Computed values

ωB97M-V//r2SCAN+rVV10 run on SiF4 on α-quartz SiO2(0001) with 9.7 geminal silanols per nm², molecular adsorption, coverage 0.70 nm⁻² (remark: the same calculation in r2SCAN+rVV10 missed its lab check) finished: adsorption energy (negative if bound) = -0.31 eV